Calculated properties

Q: What does r2SCAN give for an O atom (bonded to 2 Ga and 1 Zn; 2.42 Å from the defect) at an O vacancy (charge 0; the missing O was bonded to 1 Ga and 2 Zn; nearest metals Ga at 1.4 Å, Zn at 1.8 Å, Ga at 2.9 Å, Zn at 3.1 Å and Ga at 3.8 Å) in amorphous InGaZnO4 of low density (5.53 g/cm³) (remark: such values missed their lab check; a learned potential made the glass)?
A: The quadrupole coupling C_Q of ¹⁷O is 4.13 MHz and the field-gradient asymmetry η is 0.81.